DFT results

formula, case, theory, remark, result
"Si-doped InSb (F-43m, 4.5×10²⁰ cm⁻³, 3.12% of Sb sites substituted)", "periodic doping, neutral charge state, lattice vectors held at pristine r2SCAN+rVV10 values, SOC off", LAK on r2SCAN geometries, the same calculation in HSE06 missed its lab check, blue shift of the absorption edge 0.397 eV; hole effective mass from the plasma frequency 0.383 mₑ; unscreened plasma energy ħω_p 1.27 eV
"ZnO:As (P63mc, [As] = 1.2×10²¹ cm⁻³, 2.78% of Zn sites)", "periodic charge-neutral dopants, lattice of the undoped crystal from r2SCAN, site point group m, no spin-orbit coupling", TASK on r2SCAN geometries, "the same calculation in HSE06 missed its lab check; another form is close in energy, and other methods may prefer it", "Burstein–Moss shift of the undoped host at the same electron concentration in the rigid-band approximation 1.281 eV; m*e,opt of the undoped host in the RBA at matched carrier density 0.460 mₑ; bare plasma frequency ωp of the pristine host under rigid-band n-type doping to the same carrier density 1.88 eV"
"heavily chlorine-doped ZnSe (F-43m, 1.4×10²¹ dopant atoms/cm³ on 6.25% of the selenium sites)", "non-SOC calculation, ordered array of neutral impurities, host at its undoped r2SCAN lattice constants", TASK on r2SCAN geometries, the same calculation in HSE06 missed its lab check, "Burstein–Moss shift of the undoped host at the same electron concentration in the rigid-band approximation 1.339 eV; m*e,opt of the undoped host in the RBA at matched carrier density 0.431 mₑ; bare plasma frequency ωp of the pristine host under rigid-band n-type doping to the same carrier density 2.10 eV"
"substitutionally Cl-doped w-CdSe (P6_3mc), Cl on 6.25% of the Se sites, 1.1×10²¹ cm⁻³", "periodic doping, neutral charge state, lattice vectors held at pristine r2SCAN+rVV10 values, SOC off", HSE06 on r2SCAN geometries, this method missed its lab check, "Burstein–Moss shift of the undoped host at the same electron concentration in the rigid-band approximation 1.606 eV; m*e,opt of the undoped host in the RBA at matched carrier density 0.443 mₑ; bare plasma frequency ωp of the pristine host under rigid-band n-type doping to the same carrier density 1.85 eV"
"substitutionally I-doped w-CdSe (P6_3mc), I on 6.25% of the Se sites, 1.1×10²¹ cm⁻³", "periodic doping, neutral charge state, lattice vectors held at pristine r2SCAN+rVV10 values, SOC off", TASK on r2SCAN geometries, the same calculation in HSE06 missed its lab check, "Burstein–Moss shift of the undoped host at the same electron concentration in the rigid-band approximation 1.403 eV; m*e,opt of the undoped host in the RBA at matched carrier density 0.474 mₑ; bare plasma frequency ωp of the pristine host under rigid-band n-type doping to the same carrier density 1.79 eV"
rhombohedral InGaZnO4 (R3m) with P substituting for 11.1% of the Ga (1.4×10²¹ dopants per cm³), "Ga/Zn layer-ordered crystal, periodic neutral dopants on Cs sites, pristine r2SCAN cell, no SOC", r2SCAN, "the same calculation in HSE06 missed its lab check; another form is close in energy, and other methods may prefer it", "Burstein–Moss shift of the undoped host at the same electron concentration in the rigid-band approximation 1.882 eV; m*e,opt of the undoped host in the RBA at matched carrier density 0.639 mₑ; bare plasma frequency ωp of the pristine host under rigid-band n-type doping to the same carrier density 2.42 eV"
"Si-doped GaSb (F-43m, 2.7×10²⁰ cm⁻³, 1.56% of Sb sites substituted)", "periodic doping, neutral charge state, lattice vectors held at pristine r2SCAN+rVV10 values, SOC off", TASK on r2SCAN geometries, the same calculation in HSE06 missed its lab check, blue shift of the absorption edge 0.312 eV; hole effective mass from the plasma frequency 0.295 mₑ; unscreened plasma energy ħω_p 1.13 eV
"Al-doped ZnTe (F-43m, 2.8×10²⁰ cm⁻³, 1.56% of Zn sites substituted)", "periodic doping, neutral charge state, lattice vectors held at pristine r2SCAN+rVV10 values, SOC off", LAK on r2SCAN geometries, the same calculation in HSE06 missed its lab check; the sampled k-points may miss some valleys, "increase in the absorption threshold energy on adding the same number of electrons to the undoped host in jellium 0.432 eV; electron effective mass from the plasma frequency (undoped host in jellium, same n) 0.234 mₑ; unscreened plasma frequency of the undoped host with the same number of electrons in a jellium background 1.28 eV"
Zn2SnO4 (P4122) doped with Sb on 3.12% of the Zn sites (7.7×10²⁰ cm⁻³), "charge-neutral periodic doping, site bonded to 4 oxygen atoms, cell fixed to the undoped r2SCAN lattice, dopant site symmetry 2, no spin-orbit interaction", r2SCAN, the same calculation in HSE06 missed its lab check, "Burstein–Moss shift of the undoped host at the same electron concentration in the rigid-band approximation 0.963 eV; m*e,opt of the undoped host in the RBA at matched carrier density 0.399 mₑ; bare plasma frequency ωp of the pristine host under rigid-band n-type doping to the same carrier density 1.63 eV"
Fd-3m Ge_(1−x)Mg_x with x = 1.56% (6.8×10²⁰ substitutional Mg atoms per cm³), "neutral dopants arranged periodically, fixed undoped r2SCAN cell, without spin-orbit interaction, Ec evaluated at L", TASK on r2SCAN geometries, the same calculation in HSE06 missed its lab check, Burstein–Moss shift of the undoped host at the same hole concentration in the rigid-band approximation 0.974 eV; optical effective mass of the undoped host at the same hole concentration in the rigid-band approximation 0.297 mₑ; unscreened intraband plasma energy ħω_p of the dopant-free host with the Fermi level rigidly shifted to the same hole density 2.52 eV
"N-doped ZnSe (F-43m, 3.4×10²⁰ cm⁻³, 1.56% of Se sites substituted)", "non-SOC calculation, ordered array of neutral impurities, host at its undoped r2SCAN lattice constants", LAK on r2SCAN geometries, the same calculation in HSE06 missed its lab check, blue shift of the absorption edge 0.082 eV; hole effective mass from the plasma frequency 0.734 mₑ; unscreened plasma energy ħω_p 0.803 eV
"Al-doped ZnTe (F-43m, 5.6×10²⁰ cm⁻³, 3.12% of Zn sites substituted)", "periodic doping, neutral charge state, lattice vectors held at pristine r2SCAN+rVV10 values, SOC off", r2SCAN, the same calculation in HSE06 missed its lab check, "Burstein–Moss shift of the undoped host at the same electron concentration in the rigid-band approximation 0.631 eV; m*e,opt of the undoped host in the RBA at matched carrier density 0.251 mₑ; bare plasma frequency ωp of the pristine host under rigid-band n-type doping to the same carrier density 1.75 eV"
"substitutionally Al-doped w-CdSe (P6_3mc), Al on 6.25% of the Cd sites, 1.1×10²¹ cm⁻³", "periodic doping, neutral charge state, lattice vectors held at pristine r2SCAN+rVV10 values, SOC off", LAK on r2SCAN geometries, the same calculation in HSE06 missed its lab check, "Burstein–Moss shift of the undoped host at the same electron concentration in the rigid-band approximation 1.501 eV; m*e,opt of the undoped host in the RBA at matched carrier density 0.471 mₑ; bare plasma frequency ωp of the pristine host under rigid-band n-type doping to the same carrier density 1.79 eV"
In-doped wurtzite CdS (P6₃mc) with In on 1.39% of the Cd sites (2.8×10²⁰ cm⁻³), "periodic doping, neutral charge state, lattice vectors held at pristine r2SCAN+rVV10 values, SOC off", TASK on r2SCAN geometries, the same calculation in HSE06 missed its lab check, "Burstein–Moss shift of the undoped host at the same electron concentration in the rigid-band approximation 0.664 eV; m*e,opt of the undoped host in the RBA at matched carrier density 0.332 mₑ; bare plasma frequency ωp of the pristine host under rigid-band n-type doping to the same carrier density 1.07 eV"
Pmc2₁ MgZnO2 with an Cl-for-O substitution level of 1.56% (6.6×10²⁰ cm⁻³), "ordered alloy, periodic array of neutral dopants, site beside 2 Mg and 2 Zn, at the undoped r2SCAN lattice, site symmetry m, no spin-orbit coupling", TASK on r2SCAN geometries, "the same calculation in HSE06 missed its lab check; another form is close in energy, and other methods may prefer it", "Burstein–Moss shift of the undoped host at the same electron concentration in the rigid-band approximation 0.695 eV; m*e,opt of the undoped host in the RBA at matched carrier density 0.459 mₑ; bare plasma frequency ωp of the pristine host under rigid-band n-type doping to the same carrier density 1.41 eV"
γ-InSe (R3m) with Cl on 2% of the Se sites (3.4×10²⁰ cm⁻³), "bulk layered crystal, periodic array of neutral dopants, site beside 3 In (in its layer's upper half, along z), at the undoped r2SCAN+rVV10 lattice, no spin-orbit coupling", TASK on r2SCAN+rVV10 geometries, the same calculation in HSE06 missed its lab check, "Burstein–Moss shift of the undoped host at the same electron concentration in the rigid-band approximation 0.752 eV; m*e,opt of the undoped host in the RBA at matched carrier density 0.362 mₑ; bare plasma frequency ωp of the pristine host under rigid-band n-type doping to the same carrier density 1.14 eV"